Calculated properties

compound	symmetry	case	theory	theoretical smallest valence-to-conduction band gap at the same k-point [eV]
CI2N2Sr2	C2/m, #12	-	PBEsol	4.026
BeNaP	P4/nmm, #129	-	LC-ωPBE	6.829
Ga2AlN2P	Imm2	+1% biaxial strain in the (100) plane	r2SCAN	0.505
Cl3IPt	C2/m, #12	(001) biaxial strain, ε = -1.2%	HSE06+D3(BJ)	1.408
As2SnTe4	R-3m, #166	-	HSEsol	0.419
LuAsO4	I41/amd	at 6 GPa	r2SCAN	4.946
AuCsF4Rb2	Imm2, #44	-	r2SCAN+D3(BJ)	1.520
Ca2S3Sr	P-3m1, #164	cell parameters taken from SrCa2Se3	M11	8.672